Within r2SCAN+rVV10, the intermetallic FeIr5 (131) surface [#65] is found to have a surface energy of 2.9 J/m2.
the intermetallic FePt2Be (112) surface [#139] was studied in r²SCAN, where its surface energy equals 1.7 J/m2.
A (103)-oriented surface of copper zinc telluride (CuZnTe2) [#122] was studied in r2SCAN+rVV10, where its surface energy equals 0.5 J/m2.
A (111)-oriented surface of zirconium tantalum phosphide (ZrTaP) [#62] was studied in r2SCAN+rVV10, where its surface energy equals 2.6 J/m2.
A (010)-oriented surface of potassium tin sulfide (KSnS3) [#2] was studied in r2SCAN+rVV10, where its surface energy equals 0.2 J/m2.
Within r²SCAN, a (100)-oriented surface of manganese aluminum silicide (MnAl2Si) [#136] (NM calculation) is found to have a surface energy of 2.0 J/m2.
Within r²SCAN, the Zn2GeSiP4 (110) surface [#82] is found to have a surface energy of 0.9 J/m2.
A (10-12)-oriented surface of molybdenum manganese silicide (Mo2Mn3Si) [#194] was studied in r²SCAN, where its surface energy equals 2.5 J/m2.
The (105) surface of BaMg2O3 [Immm] was studied in r²SCAN, where its surface energy equals 1.1 J/m2.
the intermetallic RbGa3 (100) surface [#119] was studied in r²SCAN, where its surface energy equals 0.6 J/m2.
Within r²SCAN, the intermetallic Sc4AuCd3 (102) surface [#123] is found to have a surface energy of 1.4 J/m2.
the intermetallic ThMnCo4 (10-10) surface [#187] was studied in r²SCAN, where its surface energy equals 1.8 J/m2.
Within r2SCAN+U, the cubic ZrV2O7 (100) surface [#205] is found to have a surface energy of 0.5 J/m2.
Within r²SCAN, the intermetallic Sc2Al (21-30) surface [#194] is found to have a surface energy of 1.4 J/m2.
the intermetallic V8Cr (101) surface [#139] was studied in r²SCAN, where its surface energy equals 2.6 J/m2.
Within r²SCAN, a (201)-oriented surface of lutetium ruthenium germanide (LuRuGe) [#62] is found to have a surface energy of 1.7 J/m2.
the cubic Ti2C (311) surface was studied in r²SCAN, where its surface energy equals 2.6 J/m2.
Within r²SCAN, the Ba3Ca2Si2N6 (110) surface [#15] is found to have a surface energy of 0.8 J/m2.
A (100)-oriented surface of barium indium oxide (Ba4In6O13) [#45] was studied in r²SCAN, where its surface energy equals 0.9 J/m2.
A (100)-oriented surface of mercury beryllium telluride (Hg2BeTe3) [#36] was studied in r²SCAN, where its surface energy equals 0.1 J/m2.
Within r2SCAN+rVV10, the (100) surface of Tl4SeI2 [Cmce] (remark: perhaps lowered by a distortion) is found to have a surface energy of 0.2 J/m2.
Within r²SCAN, the intermetallic Zr2ReIn (100) surface [#225] is found to have a surface energy of 1.6 J/m2.
Within r²SCAN, a (11-21)-oriented surface of lithium magnesium aluminum hydride (LiMgAlH6) [#150] is found to have a surface energy of 0.6 J/m2.
Within r²SCAN, the (021) surface of ScGeTe4 [Cmc21] is found to have a surface energy of 0.1 J/m2.